With transition-state theory on r²SCAN+rVV10, we obtain for the reaction O-H* + Si2Cl6 → O-SiCl3* + SiHCl3 (first ligand exchange; SiCl3 = trichlorosilyl) on a-SiO2 slab with a surface OH concentration of 4.1 per nm² (simulation cell of area 1.45 nm²) (remark: this method missed its lab check on barriers; a lower path may exist; one patch of a glass that a learned potential made) a log10 k for the surface reaction of the adsorbed reactant (k in s⁻¹, 300 °C) of -2.1 and a log10 k for the surface reaction of the adsorbed reactant (k in s⁻¹, 400 °C) of -0.1. Calculations on the reaction SiH2Cl* → SiH2* + Cl* (decomposition of an adsorbed fragment; the group's Cl moves to a surface Ge atom that is bonded to its site, and its Si atom bonds to a surface Ge atom that is bonded to its site) at neighbouring atoms of two dimers in one row (Ge-SiH2Cl and Ge-Cl) on otherwise uncovered germanium (001) surface with 2×1 periodicity (surface supercell of 2.56 nm²) with transition-state theory on RPBE//r²SCAN+rVV10 (remark: r2SCAN+rVV10 missed its lab check on barriers; the reference surface relaxed to a lower form) yield a common logarithm of the reaction rate constant over the barrier (s⁻¹) at T = 300 °C of 5.4, a common logarithm of the reaction rate constant over the barrier (s⁻¹) at T = 400 °C of 6.5 and a common logarithm of the reaction rate constant over the barrier (s⁻¹) at T = 500 °C of 7.2. With transition-state theory on r²SCAN+rVV10, we obtain for the reaction AlCH3(g) + H* → AlH(CH3)* (insertion in a surface bond) at a surface N atom on H-covered InN(000-1) (H on three top atoms in four, 1.30 nm² cell) (remark: not checked against measurements) a log10 k (s⁻¹) for barrier crossing from the adsorbed state, 400 °C of -0.4, a log10 k (s⁻¹) for barrier crossing from the adsorbed state, 550 °C of 1.9 and a log10 k (s⁻¹) for barrier crossing from the adsorbed state, 700 °C of 3.5. Calculations on the ligand transfer O* + GeF4 → O-GeF3* + F*, which hands F to a top Zn atom (originally bonded to 3 O) on unmodified (10-10) surface of B4-type (wurtzite) ZnO (cell area 1.34 nm²) with transition-state theory on HSE06-D3(BJ)//r²SCAN+rVV10 (remark: not checked against measurements; a higher saddle may lie on the way; the saddle covers only a later part of the step) yield a log10 k (k in s⁻¹) at 150 °C, starting from the adsorbed state of 1.7, a log10 k (k in s⁻¹) at 250 °C, starting from the adsorbed state of 3.7 and a log10 k (k in s⁻¹) at 350 °C, starting from the adsorbed state of 5.0. With transition-state theory on HSE06-D3(BJ)//r²SCAN+rVV10, we obtain for the reaction N-AlMe2* + NH2 → N-AlMe(CH2)* + NH3 (hydrogen abstraction by a radical; following N-H* + AlMe3 → N-AlMe2* + CH4; the grafted Al is bonded to one N and one NH2 of the surface) on NH2/H-terminated AlN(10-10) (one NH2 per surface Al, one H per surface N) (simulation cell of area 0.93 nm²) (remark: not checked against measurements) a log10 k for the surface reaction of the adsorbed reactant (k in s⁻¹, 300 °C) of 10.1 and a log10 k for the surface reaction of the adsorbed reactant (k in s⁻¹, 400 °C) of 10.4. With transition-state theory on rev-vdW-DF2//r²SCAN+rVV10, we obtain for the reaction O-H* + O-Ta(NtBu)(NEt2)2* → (O)2Ta(NtBu)(NEt2)* + HNEt2 (later ligand exchange; following O-H* + Ta(NtBu)(NEt2)3 → O-Ta(NtBu)(NEt2)2* + HNEt2; the grafted Ta is bonded to two O and one OH of the surface) on hydroxylated monoclinic HfO2(001), with 7.6 bridging OH per nm² (1.06 nm² cell) (remark: r2SCAN+rVV10 missed its lab check on barriers; the products lie above the transition state) a decadic logarithm of the unimolecular rate constant in s⁻¹ for barrier crossing at 100 °C of 0.9, a decadic logarithm of the unimolecular rate constant in s⁻¹ for barrier crossing at 200 °C of 3.4, a decadic logarithm of the unimolecular rate constant in s⁻¹ for barrier crossing at 300 °C of 5.1 and a decadic logarithm of the unimolecular rate constant in s⁻¹ for barrier crossing at 400 °C of 6.2. Calculations on the reaction SiH3* → SiH2* + H* (decomposition of an adsorbed fragment; the group's H moves to a surface As atom that is three or more bonds from its site, and its Si atom bonds to a surface Ga atom that is two bonds from its site) at a threefold atom at the trench's edge and the dimer atom that it bears (Ga-SiH3 and As-H) on otherwise pristine GaAs(001)-(2×4)β2 (surface supercell of 2.55 nm²) with transition-state theory on rev-vdW-DF2//r²SCAN+rVV10 (remark: r2SCAN+rVV10 missed its lab check on barriers) yield a common logarithm of the reaction rate constant over the barrier (s⁻¹) at T = 400 °C of 0.6, a common logarithm of the reaction rate constant over the barrier (s⁻¹) at T = 550 °C of 2.7 and a common logarithm of the reaction rate constant over the barrier (s⁻¹) at T = 700 °C of 4.2. With transition-state theory on rev-vdW-DF2//r²SCAN+rVV10, we obtain for the etch step (*N)2(*NH)SiF + HF(g) → (*N)2SiF2···*NH2 (HF adding across the Si-N back bond (to *NH); biaxially strained by -4%) on β-Si3N4(0001) with surface group densities of 6.0 nm⁻² for NH2 and 6.0 nm⁻² for NH (in-plane cell area of 1.38 nm²) (remark: r2SCAN+rVV10 missed its lab check on barriers; a lower path may exist) a log₁₀ of the surface reaction rate constant k (s⁻¹) from the adsorbed state at 25 °C of -16.6, a log₁₀ of the surface reaction rate constant k (s⁻¹) from the adsorbed state at 250 °C of -4.1 and a log₁₀ of the surface reaction rate constant k (s⁻¹) from the adsorbed state at 600 °C of 2.5. Calculations on the reaction O-H* + InMe3 → O-InMe2* + CH4 (first ligand exchange) on Si0.5Ge0.5 (100) with each dimer carrying OH on its Si atom and H on its Ge atom, alternating from one side of the row to the other (surface supercell of 1.22 nm²) with transition-state theory on rev-vdW-DF2//r²SCAN+rVV10 (remark: r2SCAN+rVV10 missed its lab check on barriers; one random arrangement of the alloy) yield a log10 k (s⁻¹) for barrier crossing from the adsorbed state, 300 °C of 7.7 and a log10 k (s⁻¹) for barrier crossing from the adsorbed state, 400 °C of 8.5. Calculations on the etch step *Sn + *OH + HF(g) + HF(g) → *Sn-F + HF(g) + H2O(g) (HF turning OH into H2O, with a second HF as the proton's relay) on hydroxylated rutile SnO2(110), with 4.7 terminal OH and 4.7 bridging OH per nm² (in-plane cell area of 1.29 nm²) with transition-state theory on RPBE//r²SCAN+rVV10 (remark: not checked against measurements; sensitive to the slab's thickness) yield a log₁₀ of the surface reaction rate constant k (s⁻¹) from the adsorbed state at 25 °C of -7.0, a log₁₀ of the surface reaction rate constant k (s⁻¹) from the adsorbed state at 250 °C of 1.0 and a log₁₀ of the surface reaction rate constant k (s⁻¹) from the adsorbed state at 600 °C of 5.2.